Calculated properties

When CdMg2Te3 (space group P4_2/mmc, No. 131) is calculated with DFT (r2SCAN), the K0 is 30 GPa. We ran DFT-PBEsol on Ti4SnC3 (space group P63/mmc) and found that its K0 is 189 GPa. When GaLiO2 (space group P2_12_12_1, No. 19) is calculated with DFT (r2SCAN), the K0 is 94 GPa. When MoV4TiSi2 (space group P-4m2, No. 115) is calculated with DFT (r2SCAN), the K0 is 202 GPa. We ran r2SCAN+U+rVV10 on MoAlF6 (space group R-3, No. 148) and found that its K0 is 43 GPa. When Al3W4B4 (space group Immm, No. 71) is calculated with DFT-PBEsol, the K0 is 253 GPa. When B82-AlZr2 (space group P6_3/mmc, No. 194) is calculated with DFT-PBEsol, the K0 is 110 GPa. We ran DFT (r2SCAN) on fergusonite NbLuO4 and found that its K0 is 162 GPa. We ran r2SCAN+rVV10 on GaNaGeSi2As2 (space group R3m, No. 160) and found that its K0 is 53 GPa. When Cr3Fe5Bi8O24 (space group P1, No. 1) is calculated with r2SCAN+U, the K0 is 117 GPa. When Si4C4O (space group P-3m1, No. 164) is calculated with DFT (r2SCAN), the K0 is 226 GPa. When GeBr2 (space group R-3m, No. 166) is calculated with r2SCAN+D4, the K0 is 17 GPa. We ran DFT (r2SCAN) on Tb4PtGa12 (space group Im-3m) and found that its K0 is 90 GPa. When In3Se4 (space group Fd-3m, No. 227) is calculated with DFT (r2SCAN), the K0 is 52 GPa. When AlBe2LiGe4S8Cl8 (space group C2, No. 5) is calculated with DFT (r2SCAN), the K0 is 10 GPa. We ran DFT (r2SCAN) on Ir2PtSrO6 (space group Cmmm, No. 65) and found that its K0 is 217 GPa. We ran DFT (r2SCAN) on Ti8Sc6ZnMgN16 (space group P222, No. 16) and found that its K0 is 246 GPa. When Sn7Au6Si3P12 (space group C2, No. 5) is calculated with r2SCAN+rVV10, the K0 is 82 GPa. We ran DFT (r2SCAN) on Ac4GeS3 (space group I4/mmm, No. 139) and found that its K0 is 68 GPa. We ran DFT (r2SCAN) on PdMgSr4 (space group F-43m, No. 216) and found that its K0 is 22 GPa. We ran r2SCAN+rVV10 on MgH2 (space group P-3m1, No. 164) and found that its K0 is 23 GPa. In experiments on MgH2 (PbO2 type), the bulk modulus is 44 GPa. We ran r2SCAN+rVV10 on CdMg2Sb2 (space group P4_2/nmc, No. 137) and found that its K0 is 42 GPa. When TiO2 (space group C2/m) is calculated with DFT (r2SCAN), the K0 is 82 GPa. In the lab, TiO2 (rutile, P42/mnm) shows a bulk modulus of 217.1 GPa (adiabatic). When Ga4ZnON4 (space group R3m, No. 160) is calculated with DFT (r2SCAN), the K0 is 187 GPa. When PbSi2O6 (space group P-31m, No. 162) is calculated with r2SCAN+rVV10, the K0 is 224 GPa. We ran DFT (r2SCAN) on AlCo3Fe2 (space group P4/mmm, No. 123) and found that its K0 is 203 GPa. When RuLuSi3 (space group I4mm, No. 107) is calculated with DFT (r2SCAN), the K0 is 133 GPa. When AgSbTe3 (space group R-3m, No. 166) is calculated with r2SCAN+rVV10, the K0 is 44 GPa. We ran DFT (r2SCAN) on Ru2Ni2La2PbSrO12 (space group R3, No. 146) and found that its K0 is 166 GPa. We ran r2SCAN+U on CaMo2O4 (space group Pnma) and found that its K0 is 167 GPa. We ran r2SCAN+rVV10 on In17ScN18 (space group R3m, No. 160) and found that its K0 is 144 GPa. When Ti5Mg13O12N6 (space group C2/m, No. 12) is calculated with DFT (r2SCAN), the K0 is 195 GPa.